With PBE+D3(BJ), we obtain for a (111) slab of diamond (carbon) (4.1 Å film, hydrogen-capped) (remark: doubtful: it includes the strain energy of another functional's geometry) an excess energy per unit surface area vs. the bulk and free H2 molecules of -0.698 J/m2.

With PBEsol, we obtain for 4H-germanium(0001) (6.7 Å film, hydrogen-capped) an excess energy per unit surface area vs. the bulk and free H2 molecules of 0.188 J/m2.

With vdW-DF, we obtain for the (110) surface of 3C-SiC (space group F-43m) (9.3 Å film, hydrogen-capped) (remark: doubtful: it includes the strain energy of another functional's geometry) an excess energy per unit surface area vs. the bulk and free H2 molecules of -0.055 J/m2.

With SevenNet-0 (machine-learned potential), we obtain for the (110) surface of zinc-blende SiGe (space group F-43m) (3.9 Å film, hydrogen-capped) an excess energy per unit surface area vs. the bulk and free H2 molecules of 0.080 J/m2.